Computed values

Within r2SCAN+rVV10, Hf₀.₅Zr₀.₅O₂ in the tetragonal P42/nmc phase with 3.12% gallium and 3.12% phosphorus substitution on the cation sublattice (relaxed lattice parameters and positions (zero stress), one Hf₁₅Zr₁₅GaPO₆₄ SQS, no configurational averaging) (remark: not checked against measurements; the tetragonal cell is distorted, and is tetragonal only on average) is found to have a mean optical permittivity of 4.84.
SiH2Cl2 adsorbed on GaN(0001), with H on three in four of the top Ga atoms (coverage 0.95 per nm², reacted: split into SiH2Cl (on Ga and H) and Cl (on Ga), 1 Si-Cl bond opened) was studied in HSE06-D3//r2SCAN+rVV10 (remark: not checked against measurements; the slab has an unscreened polarization field; other products may be lower), where its reactive adsorption energy from the gas (negative if exothermic) equals -1.39 eV.
The ligand transfer F* + Al(C2H5)3 → C2H5* + AlF(C2H5)2, which hands C2H5 to a top Hf atom (originally bonded to 5 F and 3 O) on surface-fluorinated monoclinic HfO₂(-111) (F coverage: 18.3 atoms/nm²) (simulation cell with a 1.31 nm² cross-section parallel to the surface) was studied in HSE06-D3(BJ)//r2SCAN+rVV10 (remark: r2SCAN+rVV10 missed its lab check on barriers; a higher saddle may lie on the way; a more strongly bound state lies off this path; the starting site has a lower form; the surface is metastable, as it has a lower form), where its overall barrier (largest rise from any state to a later one, desorption included) equals 1.87 eV.
the aqueous oxidation of the Ge-Ge bond of GeH3-GeH3 (a cluster model of germanium) by H2O2 (+3 explicit H2O, 1 M etchant, 1-step oxidation) was studied in r2SCAN-D4/SMD//B3LYP-D4 (remark: this method missed its lab check; another saddle is lower in this method; ωB97M-V's barriers for Ge and SiGe are far above those from measured etch rates), where its Gibbs energy barrier at 25 °C (largest rise from the reactants or any minimum reached first) equals 136.0 kJ/mol and its log10 of the Eyring rate per bond in s⁻¹ (25 °C, 1 mol/L of etchant) equals -11.0.
A Cl atom (in Cl3Hf; bonded to Hf, and to 2 W of the surface) of the adsorbed product of the step HfCl4 → HfCl3* + Cl* on p(2×1)-O/W(110) (0.5 ML, threefold hollow) (areal coverage of 0.88 per square nanometer) was studied in r2SCAN+rVV10 (remark: the product may have lower forms), where its bond length Cl-Hf equals 2.57 Å, its shortest bond length Cl-W (to the surface) equals 2.63 Å, its longest bond length Cl-W (to the surface) equals 2.97 Å and its height above the adsorbate-free surface's top heavy atom equals 1.3 Å.
a dangling bond on a Ge atom back-bonded to two Ge and one Si, near the interface between SiO₂ and unstrained Si₀.₂₅Ge₀.₇₅(001) (0.5 Å into the Si0.25Ge0.75 from interface 2, total charge 0, reaction: Ge-H + H′2 → Ge-H′ + HH′) was studied in r2SCAN + transition-state theory with a kT/h prefactor (remark: one path at one site in one model; the same calculation in HSE06 missed its lab check), where its log10 of the zero-point-corrected forward rate per second (at 125 °C) equals -23.6, its log10 of the zero-point-corrected forward rate per second (at 400 °C) equals -8.4, its log10 of the zero-point-corrected reverse rate per second (at 125 °C) equals -14.2 and its log10 of the zero-point-corrected reverse rate per second (at 400 °C) equals -2.9.
the HF₂⁻-induced splitting of the Si–N bond of the water-solvated silicon nitride cluster Si(NH₂)₂(OH)-NHSiH₃ (4 additional explicit water molecules, 1 M etchant, associative mechanism) was studied in PBE0-D3(BJ)/SMD//B3LYP-D4 (remark: this method missed its lab check), where its Gibbs energy of the product complex relative to the separated reactants (25 °C) equals -26.3 kJ/mol.
Within rev-vdW-DF2, the transition state for S penetration into the Si-terminated CoSi₂(111) surface (sulfur coverage 2.0 nm⁻², connecting the most favorable sites at most 2.58 Å and 2.58–5.16 Å beneath the surface) (remark: the saddle leads to a state with a displaced host atom) is found to have a vibrational frequency of S in the fixed host (lower of two modes across the path) of 227 cm⁻¹ and a vibrational frequency of S in the fixed host (higher of two modes across the path) of 356 cm⁻¹.
Within GGA-PBEsol, the band of the antisymmetric deformation of CH3 bonded to C (2 modes per cell) at the reacting site before the step Et* + H* → C2H6 (earlier: C2H6 dissociates at a bond to H) on clean Ir(111) (cell covering 1.0 square nanometres) (remark: not checked against measurements) is found to have an infrared intensity (per cell, field normal to the surface) of 1.6 km/mol.
Within r2SCAN+rVV10, the polar Pca2₁ phase of Hf₀.₅Zr₀.₅O₂ with 3.12 cat.% Si and 3.12 cat.% Ce (zero stress, one Hf₁₅Zr₁₅SiCeO₆₄ SQS supercell, coherent switching path through the t-phase) (remark: the tetragonal structure is distorted) is found to have a mean travel of the anions relative to the cations of 0.523 Å and an effective charge of an anion over its travel of -1.95 e.
Within HSE06 on r2SCAN geometries, an O atom (bonded to 1 In, 1 Ga and 1 Zn; 3.30 Å from the defect) at an O vacancy with one H 2.7 Å away (charge -1; as H on metal; the missing O was bonded to 2 In and 1 Zn; the metals nearest to the vacant site are Zn at 1.7 Å, In at 1.7 Å, In at 2.3 Å, Zn at 3.2 Å and In at 3.3 Å) in a-InGaZnO₄ (low density, 5.53 g/cc) (remark: such values missed their lab check; a learned potential made the glass; metals trap two of the electrons, and in HSE06 such forms are almost never as stable as charge +1) is found to have a quadrupole coupling C_Q of ¹⁷O of 4.29 MHz.
gaseous Hf(NH2)2(NMe2)2 (name: diamidobis(dimethylamido)hafnium) was studied in binary-encounter-Bethe (BEB) theory on G0W0 levels//ωB97X-D3(BJ) (remark: not checked against measurements), where its electron-impact ionization rate coefficient (Maxwellian electrons, kT = 2 eV) equals 1.3e-15 m³/s, its electron-impact ionization rate coefficient (Maxwellian electrons, kT = 3 eV) equals 8.1e-15 m³/s, its electron-impact ionization rate coefficient (Maxwellian electrons, kT = 5 eV) equals 4.5e-14 m³/s and its electron-impact ionization rate coefficient (Maxwellian electrons, kT = 10 eV) equals 2.1e-13 m³/s.